Computed values

[r²SCAN with spin–orbit coupling] Ba3 Cu2 Rb2 S10 Sb2 (space group C2/m), n-type carriers: Seebeck coefficient at 900 K (doping 1e+18 per cm³) = -718 μV/K, Seebeck coefficient at 900 K (doping 1e+19 per cm³) = -523 μV/K, Seebeck coefficient at 900 K (doping 1e+20 per cm³) = -325 μV/K, Seebeck coefficient at 900 K (doping 1e+21 per cm³) = -130 μV/K
[HSE06] hexagonal praseodymium(III) oxide, hole-type charge carriers: highest power factor over relaxation time (300 K) = 29 ×10¹⁰ W/(m K² s), highest power factor over relaxation time (600 K) = 59 ×10¹⁰ W/(m K² s), highest power factor over relaxation time (900 K) = 71 ×10¹⁰ W/(m K² s)